Calculated properties

## quartz (SiO$_{2}$) (space group #154), O-site N paired with interstitial Na, charge +1, spin 1/2, about C1 symmetry, nucleus: O with 2 Si at 1.61 Å, 2.67 Å from the atom with the most spin
HSE06 results
isotropic ¹⁷O hyperfine coupling a: -11.4 MHz
axial ¹⁷O hyperfine coupling b (A∥ = a + 2b): -4.48 MHz
quadrupole coupling eQVzz/h of ¹⁷O: -5.28 MHz
field-gradient asymmetry η: 0.17
net spin on the atom (in its Voronoi cell): 0.024 electrons
net s spin on the atom (in its PAW sphere): 0.002 electrons